## α-quartz SiO2(0001) with a geminal silanol density of 9.7 × 10^14 OH/cm², etch step (*O)SiF3 + H2O(g) → *OH + SiF3(OH)(g) (H2O breaking the last Si-O back bond; once the site has reacted with 1 HF), 1.44 nm² supercell
RPBE//r2SCAN+rVV10 results
remark: not checked against measurements
pre-reaction adsorption energy, negative for a bound state: 0.31 eV
energy of reaction between the separated reactants and the separated products: -0.68 eV
overall reaction energy at the most favorable site found, separated reactants to separated products: -0.72 eV
reaction energy with products still adsorbed, relative to the separated reactants: -0.50 eV
desorption energy of the product molecule: -0.18 eV

## non-polar orthorhombic (Pbcn) HfO2 with Ti on 12.5% of the cation sites, stress-free, one quasi-random Hf28Ti4O64 cell
HSE06 on r2SCAN+rVV10 geometries results
remark: not checked against measurements
HOMO offset relative to the polar orthorhombic Pca2_1 phase, with levels aligned at the anions: -0.37 eV
ΔEC relative to the polar Pca21 phase (aligned at the anions): 0.08 eV

## HF-dosed m-ZrO2(-111), initially clean, at an uptake of 1.5 HF nm⁻², 1.33 nm² supercell
r2SCAN+rVV10 results
avg. Bader partial charge prior to modification, surface Zr binding 1 added F: 2.65 e
avg. Bader partial charge, surface Zr carrying 1 added F, after modification: 2.70 e
initial mean bond distance to back-bonded O neighbors, intact bonds, for surface Zr that takes up 1 added F: 2.115 angstrom
post-modification average Zr–O back-bond distance (unbroken bonds) at surface Zr sites with 1 added F: 2.180 angstrom

## KNbO3 perovskite, -3% biaxially strained (001) film, P4mm structure, pseudo-cubic axes a ≤ b, single-domain fixed-strain response at 0 K
GGA-PBEsol results
remark: the same calculation in r2SCAN+rVV10 missed its lab check; the cell is polar, so this may be a frozen ferroelectric's response
average static dielectric constant: 71.0
static εr perpendicular to the film surface: 12.0
static εr (E ∥ a): 101
static permittivity in the b direction: 101
static k value in the c direction: 12.0

## the reaction MoO2(NH3)Cl* → MoO2(HCl)(NH2)* on Mo/N-terminated β-Mo2N(001)
optB88-vdW//rev-vdW-DF2 results
remark: this method puts whole depositions too far uphill; a bond is so stretched that an adsorbate may be little more than its pieces
reaction energy with each species adsorbed separately: 1.49 eV

## pristine Ru(0001), reaction CCTBA → Co2(CO)5(C6H10)* + CO* (CCTBA = dicobalt hexacarbonyl tert-butylacetylene), surface cell area 1.01 nm²
r2SCAN+rVV10 results
remark: not checked against measurements; other bonds change too
ΔEr for forming the adsorbed products from the non-interacting reactants, with the surface annealed: -7.62 eV

## ferromagnetic Ni(100) with one Ni atom at a depth of 1.7 Å replaced by P
RPBE on rescaled rev-vdW-DF2 geometries results
remark: the same calculation in rev-vdW-DF2 missed its lab check on pure metals
E_sub (P from PH3(g) − 3/2 H2(g), Ni to FM bulk Ni): -0.72 eV
segregation energy relative to the equivalent site 5.2 Å below the surface (negative if this site is favored): -0.01 eV

## low-density amorphous structure of InGaZnO4 at 5.53 grams per cubic centimetre, In atom (neighbours O at 2.06, 2.15, 2.20, 2.22, 2.23 and 2.23 Å; nearest metal Zn at 3.07 Å; 5.24 Å from the defect) at an O vacancy holding one H (charge 0; as H on metal; the missing O was bonded to 2 In and 1 Zn; nearest metals Zn at 1.9 Å, In at 2.2 Å, In at 2.2 Å, In at 3.2 Å and Zn at 3.2 Å)
LAK on r2SCAN geometries results
remark: a learned potential made the glass; it may ionize in a larger cell; this form is never the stable one in HSE06
local s spin magnetization inside the PAW sphere: 0.001 electrons
α minus β p-electron population in the atom's PAW sphere: 0.000 electrons
d-projected spin population within the atomic PAW sphere: 0.001 electrons

## Os (space group P63/mmc), vacancy-assisted Co migration, on the Os sublattice, in a pair with one Os vacancy
r2SCAN meta-GGA results
Bader charge on Co at the saddle point: 0.22 e
transition-state cobalt magnetic moment: 1.13 Bohr magnetons
relaxation volume ΔV_rel at the transition state: -4.5 Å³
d_min(Co-Os) at the TS: 2.40 angstrom

## gaseous BH2F, 10 Pa in 100 Pa of N2
unimolecular rate theory on PBE0-D3(BJ) results
remark: the same calculation in ωB97M-V missed its lab check on main-group rates
log10 of the total rate of unimolecular breakdown in one step, in s⁻¹, at 100 °C: -43.0
log10 of the total rate of unimolecular breakdown in one step, in s⁻¹, at 200 °C: -31.5
log10 of the total rate of unimolecular breakdown in one step, in s⁻¹, at 300 °C: -24.1
log10 of the total rate of unimolecular breakdown in one step, in s⁻¹, at 400 °C: -18.9

## a shorted capacitor of polar (Pca21) Hf0.5Zr0.5O2 (001) between Mo(110) electrodes, 8 cation planes thick, ordered alloy, bcc Mo strained to fit the film, abrupt single-domain model, polarization counted from cubic fluorite, with 1/2 O added and 1/2 H added for each outermost cation at its top interface, polarized toward the top interface
LDA on r2SCAN+rVV10 geometries results
remark: not checked against measurements
out-of-plane electric field in the film (negative when opposite to the polarization): -0.5 MV/cm

## Hf + Pt system (two neutral atoms in free space), lowest-energy state found, ratio of the interatomic potential to the unscreened nuclear repulsion
scalar-relativistic r2SCAN results
remark: not checked against measurements; lacks spin-orbit coupling, which matters here
screening function χ at an internuclear separation of 1.8 Å: -1.92e-05
screening function χ at an internuclear separation of 2 Å: -0.000117

## bare Mo(110) as against amorphous SiO2 with 4.1 × 10¹⁴ OH/cm², initial uptake of HfCl4 after the inhibitor ethanol (100 Pa; a layer with a one-molecule gap in each cell wherever it stays), precursor pressure at the surface 10 Pa
transition-state theory on rev-vdW-DF2//r2SCAN+rVV10 (no better than guessing on published processes) results
remark: this method missed its lab check on sticking probabilities; first steps on ideal surfaces, not a film's selectivity; one patch of a glass that a learned potential made; the limits are for a further step that takes 1 s or no time; the slab has a lower form; this approach missed its lab check on selectivity; uptake on Mo(110) is rough
lower limit of log_10[R_uptake(Mo(110))/R_uptake(SiO2)] at 150 °C: -12.9
lower limit of log_10[R_uptake(Mo(110))/R_uptake(SiO2)] at 250 °C: -13.4
lower limit of log_10[R_uptake(Mo(110))/R_uptake(SiO2)] at 350 °C: -13.3
upper limit of the log10 uptake-rate ratio Mo(110)/SiO2 at 150 °C: -9.5
upper limit of the log10 uptake-rate ratio Mo(110)/SiO2 at 250 °C: -8.0
upper limit of the log10 uptake-rate ratio Mo(110)/SiO2 at 350 °C: -6.7

## amorphous SiO2 containing one OH for every six silicon atoms (simulated as Si36O75H6), one N2 molecule, site of lowest insertion energy in one supercell, nearest atom of the unperturbed glass 3.01 Å from its center, tightest contact N–O 3.02 Å
rev-vdW-DF2 on r2SCAN+rVV10 geometries results
remark: not checked against measurements; the glass is a bond-switching model
E_sol (vs. free gas, < 0 if bound): -0.21 eV

## a single Ru adatom on Cu(111) with Al in a quarter of its top layer
transition-state theory on r2SCAN+rVV10 results
remark: not checked against measurements; functionals disagree on its spin; the added element's arrangement is assumed; only a scale, as the barrier is under 3 kT
hopping rate per path in the easiest direction at 250 °C: 1.8e+11 s⁻¹
hopping rate per path in the easiest direction at 400 °C: 3.1e+11 s⁻¹

## Mo(110)-(2×1) with 0.5 ML of O in threefold hollow sites, surface Mo atom (bonded to O and 10 Mo, and to S of the adsorbate; 1.1 Å below the adsorbate-free surface's top heavy atom) beside reacted HexSH (split into C6H13S (on Mo) and H (on Mo)), adsorbate coverage of 0.89 per nm²
r2SCAN ΔSCF on r2SCAN+rVV10 geometries results
remark: its lab check passed, but had no case like this; other products may be lower
Mo 3d5/2 BE (vs. EF, one-point calibration to experiment): 228.11 eV
ΔBE(Mo 3d5/2) vs. the substrate peak: 0.22 eV
initial-state part of BE(Mo 3d5/2) − BE(substrate Mo 3d5/2): 0.32 eV
final-state term of ΔEB(Mo 3d5/2) relative to the substrate peak: -0.10 eV